Computed values

clean tungsten (110) surface, reaction AlMe2(OiPr) → AlMe(OiPr)* + Me* (AlMe2(OiPr) = isopropoxodimethylaluminium) at a full inhibitor layer of aniline (bound by aniline → C6H6N* + ½ H2; 2.7 per nm²), 1.48 nm² cell by optB88-vdW//r²SCAN+rVV10 (remark: not checked against measurements; an unconfirmed saddle; the inhibitors move aside, over an unknown barrier; the top may be a constrained point on the way into the layer) => apparent barrier (transition state vs. separated reactants) 0.00 eV, activation barrier from the adsorbed state 1.31 eV, ΔE$_{TS}$, inhibited minus uninhibited surface, each at its best site 2.54 eV
dried a-SiO$_2$ with strained, exposed Si sites and 1.4 free OH/nm², reaction O-H* + RuCp2 → O-Ru(C5H5)* + CpH (RuCp2 = bis(cyclopentadienyl)ruthenium), 1.45 nm² cell, gas at 10 Pa by transition-state theory on optB88-vdW//r²SCAN+rVV10 (remark: r2SCAN+rVV10 missed its lab check on sticking probabilities; one patch of a glass that a learned potential made; the slab has a lower form) => k$_B$ T² d ln k/dT for the reaction from the adsorbed state at 250 °C 1.70 eV, log10(k/s⁻¹) from the adsorbed state at 250 °C -4.2, common logarithm of the rate coefficient for the reverse process (per second) at 250 °C 6.7, log10 γ (γ = reaction probability per collision) at 250 °C -14.7
TiN (100), bare, reaction 2 CH3SO3* → C2H6SO3* + SO3* at a full inhibitor layer of methanesulfonic acid (bound by MeSO3H → CH3SO3* + ½ H2; 5.6 per nm²), 1.78 nm² cell by RPBE//r²SCAN+rVV10 (remark: r2SCAN+rVV10 missed its lab check on layers' densities and losses) => activation energy E$_a$ 2.80 eV
amorphous HfO2 with 6.7 OH per nm², reaction O-H* + InMe3 → O-InMe2* + CH4 (InMe3 = trimethylindium) at a full inhibitor layer of aniline (bound by aniline + OH* → C6H6N* + H2O; 4.2 per nm²), 1.19 nm² cell, gas at 10 Pa by transition-state theory on r²SCAN+rVV10 (remark: not checked against measurements; one patch of a glass that a learned potential made; with estimated vibrations) => log₁₀ of the net reaction rate per surface site (s⁻¹) at 150 °C, side reactions ignored -11.6, log₁₀ of the net reaction rate per surface site (s⁻¹) at 250 °C, side reactions ignored -10.0, log₁₀ of the net reaction rate per surface site (s⁻¹) at 350 °C, side reactions ignored -8.9
bare cubic-phase TaN(100) with a distortion, HfCl4 adsorbed on a full inhibitor layer of 3-hexyne (bound by hexyne → C6H9* + ½ H2; 3.2 per nm²), less one molecule per cell,, 1.54 nm² cell by transition-state theory on rev-vdW-DF2//r²SCAN+rVV10 (remark: not checked against measurements; it binds more strongly between the inhibitors; its electronic state is in doubt; the ideal slab's distortion is peculiar to this cell; with estimated vibrations) => Arrhenius E$_{des}$ for intact molecular desorption at 250 °C 0.83 eV, log10 of the molecular desorption rate constant in s⁻¹ at 150 °C 8.0, log10 of the molecular desorption rate constant in s⁻¹ at 250 °C 9.9, log10 of the molecular desorption rate constant in s⁻¹ at 350 °C 11.2
amorphous Si$_3$N$_4$ surface with 4.3 NH$_2$ nm⁻² and 4.3 NH nm⁻², bis(ethylcyclopentadienyl)ruthenium adsorbed on a full inhibitor layer of octylphosphonic acid (bound by OctPO3H2 + NH2* → PC8H18O3* + NH3; 4.3 per nm²), 1.16 nm² cell, gas at 10 Pa by transition-state theory on HSE06-D3(BJ)//r²SCAN+rVV10 (remark: not checked against measurements; one patch of a glass that a learned potential made; the slab has a lower form; with estimated vibrations) => log10(equilibrium coverage) of the molecularly adsorbed species at 250 °C, as a fraction of sites and with reactions neglected -9.4
clean ruthenium (0001) surface, reaction HfCp2Me2 → C12H15Hf* + H* (by C-H scission; HfCp2Me2 = bis(cyclopentadienyl)dimethylhafnium) at a full inhibitor layer of (dimethylamino)trimethylsilane (bound by SiMe3(NMe2) → SiC5H14N* + ½ H2; 1.9 per nm²), less one molecule per cell,, 1.57 nm² cell by rev-vdW-DF2//r²SCAN+rVV10 (remark: not checked against measurements; no path to this product was searched; the inhibitors move aside, over an unknown barrier) => reaction energy to the adsorbed products, relative to the separated reactants -2.03 eV
amorphous Al$_2$O$_3$ film surface with an areal OH density of 7.2/nm², MoO2Cl2 adsorbed on a full inhibitor layer of octylphosphonic acid (bound by OctPO3H2 → OctPO3H2*; 4.5 per nm²), less one molecule per cell,, 1.11 nm² cell by r²SCAN+rVV10 (remark: not checked against measurements; includes a rearrangement of the surface; one patch of a glass that a learned potential made; the reference layer relaxed to a lower form; the slab has a lower form) => non-dissociative adsorption energy (negative if bound) -0.96 eV
bare Mo(110), reaction HfCp2Me2 → Hf(C5H5)2Me* + Me* (HfCp2Me2 = bis(cyclopentadienyl)dimethylhafnium), 1.12 nm² cell by rev-vdW-DF2//r²SCAN+rVV10 (remark: r2SCAN+rVV10 missed its lab check on barriers; a higher saddle may lie on the way; a lower path may exist; other bonds change too) => apparent barrier (transition state vs. separated reactants) -1.86 eV, highest barrier measured from an on-path minimum 0.17 eV
clean copper (111) surface, reaction HfCl4 → HfCl4* (between the inhibitors) at a full inhibitor layer of p-toluidine (bound by toluidine → C7H8N* + ½ H2; 4.0 per nm²), less one molecule per cell,, 1.48 nm² cell by rev-vdW-DF2//r²SCAN+rVV10 (remark: not checked against measurements; the inhibitors move aside, over an unknown barrier) => reaction energy to the adsorbed products, relative to the separated reactants -1.48 eV
a-MoO$_3$ with 4.1 OH/nm² (Mo native oxide model), reaction C5H5N* + H2O → C5H5NO + 2 H* at a full inhibitor layer of pyridine (bound by pyridine → C5H4N* + H*; 2.0 per nm²), 1.46 nm² cell by r²SCAN+rVV10 (remark: this method missed its lab check on layers' densities and losses; one patch of a glass that a learned potential made) => reaction energy from the separated reactants to the separated products 0.94 eV, reaction energy between isolated reactants and isolated products, surface annealed 0.76 eV
Si(100)-(2×1), with one H on each dimer atom, carrying the product of Si-H* + Ru(cymene)(chd) → Si-Ru(cymene)(chd·H)*, reaction Ru(cymene)(chd·H)* + H2 → RuH(cymene)* + chd·H2, 1.18 nm² cell by HSE06-D3(BJ)//r²SCAN+rVV10 (remark: not checked against measurements; a lower path may exist; the precursor's own reaction is doubtful; the saddle may be that of another motion) => activation barrier from the adsorbed state 1.02 eV, apparent barrier (transition state vs. separated reactants) 0.93 eV